Computed values

Q: What does PBEsol give for Ta4GaAlC2 (space group P-6m2)?
A: The density of states within about 0.2 eV of the Fermi energy is 0.349 states/eV per atom, the GH is 129.5 GPa, the Young's modulus E in the Hill approximation is 321.9 GPa, the C11 is 360.8 GPa, the C12 is 116.4 GPa and the C13 is 145.7 GPa.